the Nb(100)/PbSe(100) interface was studied in r2SCAN+rVV10 with HSE06 band edges (remark: this method failed a lab check: a barrier's change between two metals on one substrate), where its Schottky barrier Φ$_{p}$ equals 0.553 eV.

Within HSE06+SOC, the Ga$_{0.875}$Al$_{0.125}$Sb/InAs heterojunction grown on InAs(001) is found to have a conduction-band edge of the second layer above that of the first layer of -0.991 eV, a valence-band edge of the first layer above that of the second layer of 0.558 eV, a calculated E$_{g}$(first layer) of 0.733 eV and a calculated E$_{g}$(second layer) of 0.300 eV.

Within r2SCAN meta-GGA, the (150) surface of Hf$_{2}$ZnN (hafnium zinc nitride) in Cmcm is found to have an E$_{vac}$ − E$_{F}$ of 3.56 eV.

Within r2SCAN+rVV10, a Cu2ZnGeS4(001) [I-42m]/SnO(001) [P4/nmm] junction is found to have a work of separation of 0.629 J/m2, a shortest interatomic distance across the interface of 2.67 angstrom and an interface dipole of 0.727 eV.

Within r2SCAN+rVV10 with HSE06 band edges, a cubic CdSe(111)A/MoSe$_{2}$(0001) heterostructure is found to have a valence-band edge of the film above that of the substrate of 0.0538 eV and a conduction-band edge of the film above that of the substrate of 0.0427 eV.

Within r2SCAN+rVV10, CuGaSe$_{2}$(110) with a SrTiO$_{3}$(110) overlayer is found to have a work of separation of 1.06 J/m2, a shortest interatomic distance across the interface of 1.89 angstrom and an interface dipole of -1.21 eV.

Within r2SCAN+rVV10, Ca$_{3}$SnO(100) with a WSi$_{2}$(001) overlayer is found to have a shortest interatomic distance across the interface of 1.68 angstrom and an interface dipole of 2.56 eV.

a cubic C(100)/TaON(100) heterostructure was studied in r2SCAN+rVV10 with HSE06 band edges, where its valence-band edge of the film above that of the substrate equals 1.63 eV and its conduction-band edge of the film above that of the substrate equals 3.86 eV.

Within r2SCAN+rVV10 with HSE06 band edges, an As$_{2}$S$_{3}$(010)/orthorhombic SrZrO$_{3}$(001) heterostructure is found to have a valence-band edge of the film above that of the substrate of 0.627 eV and a conduction-band edge of the film above that of the substrate of -1.97 eV.

Pm-3m CsAu(110) on P-3m1 TiS2(0001) was studied in r2SCAN+rVV10 with HSE06 band edges, where its valence-band edge of the film above that of the substrate equals 0.785 eV and its conduction-band edge of the film above that of the substrate equals 1.24 eV.

the β-AlGaO3/β-Ga1.25Al0.75O3 heterojunction grown on β-Ga1.25Al0.75O3(010) was studied in a dielectric-dependent hybrid+SOC, where its conduction-band edge of the second layer above that of the first layer equals -0.334 eV, its calculated E$_{g}$(first layer) equals 6.34 eV and its calculated E$_{g}$(second layer) equals 5.97 eV.

SrBi$_{2}$Ta$_{2}$O$_{9}$(100) with a Bi$_{2}$MoO$_{6}$(100) overlayer was studied in r2SCAN+rVV10, where its shortest interatomic distance across the interface equals 1.84 angstrom and its interface dipole equals -0.444 eV.

Within r2SCAN+rVV10, Au(111) with a Ru$_{2}$B$_{3}$(10-11) overlayer is found to have a work of separation of 3.06 J/m2, a shortest interatomic distance across the interface of 2.18 angstrom and a work function difference (film minus the substrate) of 0.190 eV.

P63/mmc Ta2AlC(0001) on P63/mmc BN(0001) was studied in r2SCAN+rVV10 (remark: this method failed a lab check: work of separation), where its work of separation equals 0.764 J/m2.

Within r2SCAN+rVV10, CaCd$_{2}$Sb$_{2}$(10-11) with an InGaSb$_{2}$(001) [zincblende (100)] overlayer is found to have a work of separation of 0.642 J/m2, a shortest interatomic distance across the interface of 2.84 angstrom and an interface dipole of 0.302 eV.

a SnO$_{2}$(110)/Si(110) heterostructure was studied in r2SCAN+rVV10 with HSE06 band edges, where its valence-band edge of the film above that of the substrate equals -2.92 eV and its conduction-band edge of the film above that of the substrate equals -1.18 eV.